Relaxed structures from a DFT study of AlHF adsorbed on Al-terminated Ni2Al3(10-11)

They can include metastable forms and reference structures, such as a clean host or a free molecule. Learned potentials proposed many of the starting structures, and made any amorphous part.

A slab (Al61FHNi30), relaxed in rev-vdW-DF2 with the first 50 atoms held:
93
Lattice="11.7163 0 0 -5.5533 10.3166 0 0 0 25" pbc="T T F"
Al 5.361 1.13 6
Al 1.908 3.193 6
Al -1.546 5.256 6
Al 6.716 7.32 6
Al 3.262 9.383 6
Al 2.685 0.572 6.107
Al 8.154 1.882 6.054
Al -0.769 2.635 6.107
Al 4.7 3.946 6.054
Al 7.493 4.698 6.107
Al 1.246 6.009 6.054
Al 4.039 6.762 6.107
Al -2.208 8.072 6.054
Al 0.585 8.825 6.107
Al 6.055 10.136 6.054
Ni 9.837 0.777 7.418
Ni 6.383 2.841 7.418
Ni 2.929 4.904 7.418
Ni -0.524 6.967 7.418
Ni -3.978 9.031 7.418
Ni 7.162 0.221 7.528
Ni 3.708 2.284 7.528
Ni 0.254 4.348 7.528
Ni -3.2 6.411 7.528
Ni 5.063 8.474 7.528
Al 2.598 0.427 8.839
Al -0.856 2.49 8.839
Al 7.407 4.553 8.839
Al 3.953 6.617 8.839
Al 0.499 8.68 8.839
Al 5.391 1.179 8.892
Al 8.184 1.932 8.946
Al 1.937 3.243 8.892
Al 4.73 3.995 8.946
Al -1.517 5.306 8.892
Al 1.276 6.059 8.946
Al 6.746 7.369 8.892
Al -2.178 8.122 8.946
Al 3.292 9.433 8.892
Al 6.085 10.185 8.946
Ni 7.074 0.074 10.257
Ni 3.62 2.138 10.257
Ni 0.166 4.201 10.257
Ni -3.287 6.264 10.257
Ni 4.975 8.328 10.257
Ni 0.945 1.582 10.366
Ni 9.207 3.645 10.366
Ni 5.753 5.708 10.366
Ni 2.299 7.771 10.366
Ni -1.155 9.835 10.366
Al 8.098 1.798 11.636
Al 4.652 3.856 11.637
Al 1.182 5.931 11.639
Al 6.016 10.041 11.64
Al 2.605 0.443 11.705
Al -0.848 2.502 11.697
Al 7.434 4.598 11.739
Al 3.96 6.63 11.698
Al -2.266 7.973 11.671
Al 0.511 8.694 11.706
Al 5.412 1.214 11.767
Al 1.958 3.286 11.765
Al -1.494 5.336 11.806
Al 6.761 7.402 11.809
Al 3.32 9.473 11.765
Ni 0.824 1.413 13.183
Ni 9.089 3.458 13.163
Ni 5.646 5.516 13.164
Ni 2.208 7.584 13.183
Ni -1.251 9.674 13.177
Ni 9.899 0.851 13.264
Ni 6.419 2.902 13.255
Ni 2.965 4.992 13.264
Ni -0.49 7.069 13.27
Ni -3.905 9.107 13.27
Al 8.001 1.603 14.411
Al -0.747 2.721 14.444
Al 4.529 3.683 14.414
Al 1.054 5.744 14.406
Al 4.103 6.818 14.446
Al 5.916 9.846 14.408
Al 2.709 0.651 14.455
Al 5.346 1.109 14.477
Al 1.878 3.186 14.462
Al 7.465 4.65 14.541
Al -1.613 5.245 14.542
Al 0.647 8.89 14.454
Al 3.275 9.352 14.461
Al 6.733 7.261 14.551
Al -2.253 7.997 14.573
F -2.314 7.88 16.411
Al -3.308 6.257 16.461
H 8.277 5.978 18.019

A slab (Al61FHNi30), relaxed in rev-vdW-DF2 with the first 50 atoms held:
93
Lattice="11.7163 0 0 -5.5533 10.3166 0 0 0 25" pbc="T T F"
Al 5.361 1.13 6
Al 1.908 3.193 6
Al -1.546 5.256 6
Al 6.716 7.32 6
Al 3.262 9.383 6
Al 2.685 0.572 6.107
Al 8.154 1.882 6.054
Al -0.769 2.635 6.107
Al 4.7 3.946 6.054
Al 7.493 4.698 6.107
Al 1.246 6.009 6.054
Al 4.039 6.762 6.107
Al -2.208 8.072 6.054
Al 0.585 8.825 6.107
Al 6.055 10.136 6.054
Ni 9.837 0.777 7.418
Ni 6.383 2.841 7.418
Ni 2.929 4.904 7.418
Ni -0.524 6.967 7.418
Ni -3.978 9.031 7.418
Ni 7.162 0.221 7.528
Ni 3.708 2.284 7.528
Ni 0.254 4.348 7.528
Ni -3.2 6.411 7.528
Ni 5.063 8.474 7.528
Al 2.598 0.427 8.839
Al -0.856 2.49 8.839
Al 7.407 4.553 8.839
Al 3.953 6.617 8.839
Al 0.499 8.68 8.839
Al 5.391 1.179 8.892
Al 8.184 1.932 8.946
Al 1.937 3.243 8.892
Al 4.73 3.995 8.946
Al -1.517 5.306 8.892
Al 1.276 6.059 8.946
Al 6.746 7.369 8.892
Al -2.178 8.122 8.946
Al 3.292 9.433 8.892
Al 6.085 10.185 8.946
Ni 7.074 0.074 10.257
Ni 3.62 2.138 10.257
Ni 0.166 4.201 10.257
Ni -3.287 6.264 10.257
Ni 4.975 8.328 10.257
Ni 0.945 1.582 10.366
Ni 9.207 3.645 10.366
Ni 5.753 5.708 10.366
Ni 2.299 7.771 10.366
Ni -1.155 9.835 10.366
Al 8.106 1.798 11.649
Al 4.649 3.863 11.649
Al 1.185 5.947 11.642
Al 6.03 10.052 11.642
Al -0.836 2.507 11.706
Al 7.428 4.588 11.73
Al 3.959 6.642 11.706
Al -2.27 7.966 11.659
Al 2.62 0.488 11.756
Al 5.413 1.215 11.772
Al 1.95 3.308 11.759
Al -1.484 5.337 11.76
Al 6.758 7.413 11.761
Al 0.542 8.73 11.757
Al 3.342 9.475 11.759
Ni -1.27 9.645 13.078
Ni 0.841 1.395 13.232
Ni 9.098 3.46 13.201
Ni 5.643 5.524 13.203
Ni -0.502 7.052 13.246
Ni 2.184 7.592 13.232
Ni -3.912 9.09 13.248
Ni 9.919 0.873 13.253
Ni 6.429 2.916 13.277
Ni 2.976 5.021 13.254
Al 8.005 1.607 14.421
Al -0.701 2.759 14.445
Al 1.952 3.157 14.446
Al 4.528 3.681 14.421
Al -1.635 5.3 14.447
Al 1.038 5.705 14.403
Al 4.118 6.883 14.444
Al 6.8 7.26 14.448
Al 3.207 9.406 14.447
Al 5.886 9.806 14.402
Al 5.329 1.071 14.476
Al 7.497 4.702 14.513
Al 2.69 0.546 14.599
Al -2.272 7.96 14.598
Al 0.559 8.818 14.596
H -2.015 8.376 16.254
Al -1.134 9.877 16.492
F -1.044 10.036 18.157

A slab (Al61FHNi30), relaxed in rev-vdW-DF2 with the first 50 atoms held:
93
Lattice="11.7163 0 0 -5.5533 10.3166 0 0 0 25" pbc="T T F"
Al 5.361 1.13 6
Al 1.908 3.193 6
Al -1.546 5.256 6
Al 6.716 7.32 6
Al 3.262 9.383 6
Al 2.685 0.572 6.107
Al 8.154 1.882 6.054
Al -0.769 2.635 6.107
Al 4.7 3.946 6.054
Al 7.493 4.698 6.107
Al 1.246 6.009 6.054
Al 4.039 6.762 6.107
Al -2.208 8.072 6.054
Al 0.585 8.825 6.107
Al 6.055 10.136 6.054
Ni 9.837 0.777 7.418
Ni 6.383 2.841 7.418
Ni 2.929 4.904 7.418
Ni -0.524 6.967 7.418
Ni -3.978 9.031 7.418
Ni 7.162 0.221 7.528
Ni 3.708 2.284 7.528
Ni 0.254 4.348 7.528
Ni -3.2 6.411 7.528
Ni 5.063 8.474 7.528
Al 2.598 0.427 8.839
Al -0.856 2.49 8.839
Al 7.407 4.553 8.839
Al 3.953 6.617 8.839
Al 0.499 8.68 8.839
Al 5.391 1.179 8.892
Al 8.184 1.932 8.946
Al 1.937 3.243 8.892
Al 4.73 3.995 8.946
Al -1.517 5.306 8.892
Al 1.276 6.059 8.946
Al 6.746 7.369 8.892
Al -2.178 8.122 8.946
Al 3.292 9.433 8.892
Al 6.085 10.185 8.946
Ni 7.074 0.074 10.257
Ni 3.62 2.138 10.257
Ni 0.166 4.201 10.257
Ni -3.287 6.264 10.257
Ni 4.975 8.328 10.257
Ni 0.945 1.582 10.366
Ni 9.207 3.645 10.366
Ni 5.753 5.708 10.366
Ni 2.299 7.771 10.366
Ni -1.155 9.835 10.366
Al 4.663 3.856 11.64
Al 1.191 5.925 11.641
Al -2.256 7.984 11.64
Al 5.994 10.06 11.639
Al 2.605 0.441 11.699
Al 8.096 1.785 11.668
Al -0.841 2.508 11.71
Al 7.415 4.574 11.71
Al 3.962 6.629 11.7
Al 0.528 8.729 11.745
Al 5.404 1.22 11.791
Al 1.968 3.283 11.766
Al -1.496 5.34 11.766
Al 6.767 7.415 11.766
Al 3.321 9.464 11.791
Ni 9.879 0.878 13.248
Ni 0.857 1.399 13.188
Ni 6.453 2.924 13.248
Ni 9.104 3.471 13.188
Ni 5.634 5.544 13.189
Ni 2.182 7.586 13.165
Ni -1.263 9.643 13.164
Ni 2.99 4.978 13.269
Ni -0.487 7.03 13.26
Ni -3.942 9.119 13.269
Al 2.754 0.637 14.444
Al 4.562 3.651 14.408
Al 1.098 5.74 14.421
Al 4.064 6.854 14.444
Al -2.374 7.813 14.421
Al 5.862 9.874 14.408
Al 5.388 1.081 14.517
Al -0.725 2.68 14.471
Al 1.905 3.17 14.463
Al 7.513 4.758 14.47
Al -1.561 5.231 14.473
Al 6.697 7.306 14.463
Al 3.208 9.383 14.518
Al 8.085 1.765 14.577
Al 0.559 8.782 14.556
H 8.007 1.634 16.298
Al 7.085 0.09 16.398
F 1.427 10.23 18.058

A slab (Al61FHNi30), relaxed in rev-vdW-DF2 with the first 50 atoms held:
93
Lattice="11.7163 0 0 -5.5533 10.3166 0 0 0 25" pbc="T T F"
Al 5.361 1.13 6
Al 1.908 3.193 6
Al -1.546 5.256 6
Al 6.716 7.32 6
Al 3.262 9.383 6
Al 2.685 0.572 6.107
Al 8.154 1.882 6.054
Al -0.769 2.635 6.107
Al 4.7 3.946 6.054
Al 7.493 4.698 6.107
Al 1.246 6.009 6.054
Al 4.039 6.762 6.107
Al -2.208 8.072 6.054
Al 0.585 8.825 6.107
Al 6.055 10.136 6.054
Ni 9.837 0.777 7.418
Ni 6.383 2.841 7.418
Ni 2.929 4.904 7.418
Ni -0.524 6.967 7.418
Ni -3.978 9.031 7.418
Ni 7.162 0.221 7.528
Ni 3.708 2.284 7.528
Ni 0.254 4.348 7.528
Ni -3.2 6.411 7.528
Ni 5.063 8.474 7.528
Al 2.598 0.427 8.839
Al -0.856 2.49 8.839
Al 7.407 4.553 8.839
Al 3.953 6.617 8.839
Al 0.499 8.68 8.839
Al 5.391 1.179 8.892
Al 8.184 1.932 8.946
Al 1.937 3.243 8.892
Al 4.73 3.995 8.946
Al -1.517 5.306 8.892
Al 1.276 6.059 8.946
Al 6.746 7.369 8.892
Al -2.178 8.122 8.946
Al 3.292 9.433 8.892
Al 6.085 10.185 8.946
Ni 7.074 0.074 10.257
Ni 3.62 2.138 10.257
Ni 0.166 4.201 10.257
Ni -3.287 6.264 10.257
Ni 4.975 8.328 10.257
Ni 0.945 1.582 10.366
Ni 9.207 3.645 10.366
Ni 5.753 5.708 10.366
Ni 2.299 7.771 10.366
Ni -1.155 9.835 10.366
Al 4.665 3.857 11.641
Al 1.208 5.923 11.635
Al -2.264 7.993 11.645
Al 5.993 10.064 11.644
Al 2.612 0.453 11.713
Al 8.103 1.794 11.672
Al -0.846 2.529 11.745
Al 7.431 4.579 11.739
Al -1.481 5.359 11.734
Al 3.974 6.64 11.713
Al 0.515 8.706 11.702
Al 5.414 1.223 11.754
Al 1.972 3.28 11.763
Al 6.761 7.421 11.759
Al 3.318 9.474 11.755
Ni 0.837 1.397 13.199
Ni 2.991 4.98 13.248
Ni 5.65 5.521 13.208
Ni -0.459 7.076 13.241
Ni 2.189 7.571 13.197
Ni -1.277 9.639 13.207
Ni 9.863 0.864 13.278
Ni 6.445 2.901 13.264
Ni 9.073 3.44 13.264
Ni -3.938 9.121 13.254
Al 5.314 1.119 14.435
Al 4.549 3.674 14.411
Al -1.534 5.269 14.399
Al 1.076 5.707 14.399
Al -2.389 7.776 14.418
Al 0.653 8.93 14.445
Al 3.276 9.33 14.439
Al 5.892 9.88 14.422
Al 2.709 0.626 14.473
Al 7.953 1.553 14.549
Al -0.708 2.674 14.541
Al 1.905 3.177 14.463
Al 4.075 6.8 14.474
Al 6.7 7.312 14.453
Al 7.48 4.739 14.563
F 8.184 1.945 16.349
H 7.74 4.436 16.282
Al 9.241 3.482 16.439

A slab (Al61FHNi30), relaxed in rev-vdW-DF2 with the first 50 atoms held:
93
Lattice="11.7163 0 0 -5.5533 10.3166 0 0 0 25" pbc="T T F"
Al 5.361 1.13 6
Al 1.908 3.193 6
Al -1.546 5.256 6
Al 6.716 7.32 6
Al 3.262 9.383 6
Al 2.685 0.572 6.107
Al 8.154 1.882 6.054
Al -0.769 2.635 6.107
Al 4.7 3.946 6.054
Al 7.493 4.698 6.107
Al 1.246 6.009 6.054
Al 4.039 6.762 6.107
Al -2.208 8.072 6.054
Al 0.585 8.825 6.107
Al 6.055 10.136 6.054
Ni 9.837 0.777 7.418
Ni 6.383 2.841 7.418
Ni 2.929 4.904 7.418
Ni -0.524 6.967 7.418
Ni -3.978 9.031 7.418
Ni 7.162 0.221 7.528
Ni 3.708 2.284 7.528
Ni 0.254 4.348 7.528
Ni -3.2 6.411 7.528
Ni 5.063 8.474 7.528
Al 2.598 0.427 8.839
Al -0.856 2.49 8.839
Al 7.407 4.553 8.839
Al 3.953 6.617 8.839
Al 0.499 8.68 8.839
Al 5.391 1.179 8.892
Al 8.184 1.932 8.946
Al 1.937 3.243 8.892
Al 4.73 3.995 8.946
Al -1.517 5.306 8.892
Al 1.276 6.059 8.946
Al 6.746 7.369 8.892
Al -2.178 8.122 8.946
Al 3.292 9.433 8.892
Al 6.085 10.185 8.946
Ni 7.074 0.074 10.257
Ni 3.62 2.138 10.257
Ni 0.166 4.201 10.257
Ni -3.287 6.264 10.257
Ni 4.975 8.328 10.257
Ni 0.945 1.582 10.366
Ni 9.207 3.645 10.366
Ni 5.753 5.708 10.366
Ni 2.299 7.771 10.366
Ni -1.155 9.835 10.366
Al 8.103 1.795 11.628
Al 4.645 3.864 11.646
Al -2.253 7.982 11.636
Al 6.004 10.053 11.644
Al 2.608 0.441 11.705
Al 7.418 4.574 11.701
Al 1.186 5.909 11.694
Al 3.962 6.628 11.71
Al 0.507 8.697 11.696
Al 5.416 1.221 11.764
Al -0.825 2.543 11.757
Al 1.971 3.288 11.77
Al -1.495 5.35 11.77
Al 6.771 7.412 11.759
Al 3.312 9.467 11.762
Ni 9.873 0.837 13.246
Ni 0.837 1.415 13.199
Ni 9.094 3.45 13.155
Ni 5.667 5.534 13.181
Ni -0.461 7.054 13.225
Ni 2.197 7.603 13.189
Ni -1.267 9.654 13.182
Ni 6.423 2.93 13.255
Ni 2.962 4.987 13.265
Ni -3.921 9.094 13.257
Al 7.973 1.602 14.401
Al 4.553 3.73 14.43
Al -2.338 7.779 14.414
Al 5.916 9.88 14.426
Al 2.702 0.606 14.455
Al 5.311 1.138 14.465
Al 1.924 3.174 14.54
Al 7.565 4.749 14.456
Al -1.503 5.208 14.484
Al 4.076 6.795 14.474
Al 6.72 7.294 14.456
Al 0.618 8.906 14.451
Al 3.263 9.352 14.461
Al -0.851 2.559 14.59
Al 1.166 5.915 14.601
H 1.706 3.259 16.266
Al 0.213 4.188 16.393
F -0.062 4.337 18.039
